According to PBEsol ΔSCF on r2SCAN+rVV10 geometries, a surface Hf atom (bonded to 6 O, and to O of the adsorbate; 3.3 Å below the adsorbate-free surface's top heavy atom) beside intact adsorbed Si(OEt)4 on a-HfO2 (6.7 OH/nm²) (adsorbed at an areal density of 0.84/nm²) (remark: its lab check passed, but had no case like this; one small patch, and a learned potential made the glass; a bond of the surface opens; less sure for a transition metal in a compound) has a core-level Hf 4f7/2 binding-energy shift (relative to the substrate's own line) of 0.43 eV.
At the r2SCAN+rVV10 level, iPrOH adsorbed on bare θ-TaN(0001), ending in Ta (adsorbed without dissociation, 1.12/nm²) (remark: the surface is metastable, as it has a lower form; at best metastable, as a reacted form is lower in r2SCAN+rVV10) shows a deformation energy of the surface of 0.11 eV, a deformation energy of the adsorbate of 0.08 eV, an interaction energy of the deformed adsorbate and surface of -1.49 eV and a nonlocal dispersion term of the adsorption energy of -0.34 eV.